First-principles data

rhenium pentafluoride (I4/m)
functional: r²SCAN
mass per unit volume: 5.57 g cm⁻³
cohesive energy (E_coh): 4.28 eV per atom

H2Li2SSe (Pma2)
functional: G₀W₀@r2SCAN, before the exciton
calculated QP gap Eg (G₀W₀, no e–h interaction): 5.61 eV

CdS4SnTl2 (P4/nbm)
functional: r²SCAN
volume per atom: 26.2 Å^3/atom

monoclinic calcium gallate
functional: r²SCAN
formation energy per atom: -2.46 eV per atom